Calculated properties

formula	system	functional	remark	result
H⁺ release from aqueous [Cd(HO2)(H2O)5]⁺ with elimination of H2O to form dissolved [Cd(H2O2)(OH)2(H2O)2]	ligand, in any protonation state: peroxide	r2SCAN-D4/SMD//B3LYP-D4 with no outer waters and a literature proton hydration energy	the same calculation in ωB97M-V/SMD missed its lab check; the method's mean absolute error on like measurements is 4.0 log units; a structure keeps a stray imaginary mode	acid dissociation constant (pKa) at 25 °C 10.9
OH/H-terminated Si(100)-(2×1) (one of each per dimer, all OH on the same side of the dimer row)	reaction O-H* + ZrCl4 → O-ZrCl3* + HCl (first ligand exchange), A_cell = 1.18 nm²	transition-state theory on r2SCAN+rVV10	this method missed its lab check on barriers	base-10 logarithm of the forward reaction rate constant (s⁻¹) from the adsorbed complex at 100 °C 5.0; base-10 logarithm of the forward reaction rate constant (s⁻¹) from the adsorbed complex at 200 °C 6.7; base-10 logarithm of the forward reaction rate constant (s⁻¹) from the adsorbed complex at 300 °C 7.7; base-10 logarithm of the forward reaction rate constant (s⁻¹) from the adsorbed complex at 400 °C 8.5
amorphous InGaZnO4 (cooled at 270 K/ps)	O atom (bonded to 1 In and 3 Ga; 3.68 Å from the defect) at an O vacancy holding one H (charge -1; as H on metal; the missing O was bonded to 1 In, 1 Ga and 1 Zn; nearest metals Zn at 1.5 Å, Ga at 2.0 Å, In at 2.8 Å, In at 3.2 Å and Ga at 3.3 Å)	LAK on r2SCAN geometries	such values missed their lab check; a learned potential made the glass; it may ionize in a larger cell; metals trap two of the electrons, and in HSE06 such forms are almost never as stable as charge +1	C_Q(¹⁷O) 1.96 MHz
Sn-substituted Pca2₁ ZrO2, 18.8% of cation sites	no applied stress, random alloy modelled by one Zr26Sn6O64 SQS, single-domain, axis convention: 1 the longest axis, 3 parallel to P on the fluorite-referenced branch	r2SCAN	not checked against measurements	e33 piezoelectric coefficient -2.44 C/m2; e31 piezoelectric coefficient -3.95 C/m2; e32 piezoelectric coefficient -2.42 C/m2; e15 piezoelectric coefficient -0.60 C/m2; e24 piezoelectric coefficient 0.46 C/m2
the gas-phase dissociative ionization e⁻ + Hf(NMe2)2(OH)2 → Hf(NMe2)2(OH)⁺ + OH + 2 e⁻	-	B2GP-PLYP-D3(BJ)//ωB97X-D3(BJ)	not checked against measurements	thermodynamic threshold (T = 0 K) 11.26 eV
pair of neutral He and Sc atoms in vacuum	for the lowest-energy unrestricted determinant found	scalar-relativistic r2SCAN	-	number of spin-up minus spin-down electrons with the atoms 0.6 Å apart 3; number of spin-up minus spin-down electrons with the atoms 0.7 Å apart 3; number of spin-up minus spin-down electrons with the atoms 0.8 Å apart 1; number of spin-up minus spin-down electrons with the atoms 0.9 Å apart 1; number of spin-up minus spin-down electrons with the atoms 1 Å apart 1; number of spin-up minus spin-down electrons with the atoms 1.1 Å apart 1
CoSi2(111) (bare, Si-Co-Si termination)	F atom (in CF2; bonded to C; one of 2 alike) of reacted CF3 (split into CF2 (on Co and Si) and F (on Si)), at a coverage of 0.91/nm²	RPBE ΔSCF on r2SCAN+rVV10 geometries	its lab check passed, but had no case like this; other products may be lower	Fermi-referenced F 1s XPS binding energy calibrated to a single measured peak 685.60 eV
a-Ga2O3	Ga atom (bonded to 5 O; to 4 O without the defect; 3.42 Å from the defect) at an O vacancy (charge 0; the missing O was bonded to 3 Ga; nearest metals Ga at 1.2 Å, Ga at 1.9 Å, Ga at 2.5 Å, Ga at 3.3 Å and Ga at 3.4 Å)	r2SCAN	not checked against measurements; a learned potential made the glass; includes a lasting rearrangement of the glass; with the core hole its sign may differ	initial-state gallium 1s core-electron binding energy minus its mean value in the film without defects -0.11 eV; initial-state Ga 1s core-level binding energy shift relative to the same atom in the defect-free structure -0.01 eV
rutile-type TiO2 with 4 substitutional Ta and 1 vacancy, both on the Ti sublattice, per 16 formula units	most stable configuration found, fully relaxed cell, F222 symmetry	DD-PBE0 on r2SCAN+rVV10 geometries	not checked against measurements; the rutile cell can't hold a distortion that may lower it	computed E_g 3.15 eV
C replacing N at the 180° (10-10) DW in wurtzite-phase AlN	IDB* in the zigzag orientation, +2% equibiaxial strain transverse to the polarization, -1 charge state, 93 Å² of boundary per defect	LDA on r2SCAN+rVV10 geometries	not checked against measurements; uncorrected for its images' field, which can attract the wall	E_b to the domain wall (positive if attractive) 0.027 eV; absolute energy difference between the two domains 0.000 eV
elementary step SiH4* → SiH3* + H* on N(CH3)2-covered Mo(110) with 4.5 preadsorbed N(CH3)2 per nm²	slab cell with a surface area of 1.12 nm²	harmonic transition-state theory on rev-vdW-DF2	this method missed its lab check on clean surfaces' barriers; the layer rearranges into a higher form than its reference, and a lower one may exist	log10 of the reverse rate coefficient in s⁻¹ per surface site at 300 °C, for unit coverages of the reacting species 1.3; log₁₀ of the reaction probability per gas-surface collision at 300 °C, without blocking by the layer 0.0
gas-phase reaction W(CO)5(PEt3) → W(CO)5 + PEt3	-	ωB97M-V//PBE0-D3(BJ)	this method missed its lab check	bond dissociation enthalpy, ΔH_298 230.7 kJ mol⁻¹; Δ_rG (298 K, 1 bar) 174 kJ mol⁻¹; Δ_rG (500 K, 1 bar) 133 kJ mol⁻¹; Δ_rG (700 K, 1 bar) 93 kJ mol⁻¹